Simulation summary

Si, substitutional Pt impurity adjacent to a substitutional S impurity, charge 0, spin 1, about C3v symmetry, nucleus: Pt with 3 Si at 2.32 to 2.33 Å and 1 S at 2.42 Å, part of the defect and with the most spin / r2SCAN on HSE06 geometries (remark: transition-metal guests' couplings missed their lab check; the ground state is unsure; sensitive to the k-mesh; much of the isotropic part may be the PAW potential's error; rough, as it's sensitive to the k-mesh; the orbital term is left out, and may be large; in a test radical the isotropic part was over 25% off the all-electron value) / isotropic hyperfine interaction a_iso with platinum-195: -394 MHz
alpha-Al2O3 [R-3c], interstitial Pt, charge -1, spin 1/2, about C1 symmetry, nucleus: Pt with 3 O at 2.15 to 2.24 Å and 4 Al at 2.29 to 2.31 Å, part of the defect and with the most spin / r2SCAN on HSE06 geometries (remark: transition-metal guests' couplings missed their lab check; this charge is never the stable one; in a test radical the isotropic part was over 25% off the all-electron value) / isotropic hyperfine interaction a_iso with platinum-195: 18856 MHz / ¹⁹⁵Pt dipolar hyperfine constant A_dip (A∥ = A_iso + 2A_dip): 88.9 MHz